First-principles data

compound & space group & theory & enthalpy of formation [eV per atom] \\
\hline
BaNaSb & F-43m, no. 216 & PET-OMat-S (machine-learned potential) & -0.79 \\